DFT results

At the HSE06 level, a selenium atom occupying a silicon lattice site in rutile-type SiO₂ (Se doping level: 12.5%) shows a lattice parameter a of 4.254 Å, a unit-cell parameter c of 2.720 Å, an average distance from the impurity site to the 6 nearest atoms of 1.951 Å and a change in average atomic volume of 5.826 %.
At the PET-OMat-S (machine-learned potential) level, the (010) surface of Sc2ZrCoCu2Al3 (Amm2) (11.3 Å film) shows a surface formation energy of 1.41 J/m2.
According to HSE12, Ba₂AuTe₂F₂ (P4̄m2) has a density of states N(E) averaged over approximately EF ± 0.4 eV of 0.350 states/eV per atom.
According to BLYP, a (110) surface slab of ZrPd₂In (thickness ≈ 7 Å, Al substituted for the outermost In) has a WF of 3.83 eV.
At the r2SCAN level, Ge₂Si₅ (C2/m) shows a lattice parameter a of 16.95 Å, a lattice parameter b of 3.897 Å and a unit-cell parameter c of 9.520 Å.
At the r2SCAN level, a neutral Ti-on-Co antisite in Ti3Co2Al3 (P-62m) (24-atom cell) shows a density of states N(E) averaged over approximately EF ± 0.4 eV of 0.739 states/eV per atom.
At the HSE06 level, the (001) surface of Mn2Ge (I4/mmm) (6.1 Å film) (remark: doubtful: the cells may be in different spin or electronic states, so their differences needn't come from the stated change) shows a density of states N(E) averaged over approximately EF ± 0.2 eV of 0.252 states/eV per atom, a spin polarisation near the Fermi level of 5.49 % and a highest spin moment of any atom of 3.903 Bohr magnetons.
At the LDA level, a neutral tin-on-aluminum antisite in BaAl₂Sn₂ (I4/mmm) (25-atom supercell) shows a density of states N(E) averaged over approximately EF ± 0.4 eV of 0.368 states/eV per atom.
At the r2SCAN level, a neutral Te vacancy (5-fold site) in BaCaZnTe3 (Cmcm) (36-atom cell, from the pure elements) shows an energy of formation of 2.81 eV.
According to r2SCAN+rVV10, Hf₂NiSi₃ (Fmmm) has a density of states N(E) averaged over approximately EF ± 0.4 eV of 0.239 states/eV per atom.
At the DD-r2SCANH+SOC level, Ca₃TaN₃ (Cmcm) shows a theoretical largest energy gap near the Fermi level of 1.419 eV and a theoretical E_gap (HOMO-LUMO) of 1.419 eV.
At the HISS level, a cobalt atom occupying a ruthenium lattice site in LaYRuPd (F4̄3m) (on 1 of 8 sublattice sites) shows a density of states N(E) averaged over approximately EF ± 0.4 eV of 0.404 states/eV per atom.